First-principles data

TlAlTe2 (C2/m); r²SCAN+rVV10; enthalpy of formation -0.48 eV per atom
Mn$_2$Hf$_3$O$_8$ (R$\bar{3}$m); GGA-PBE; enthalpy of formation -2.67 eV per atom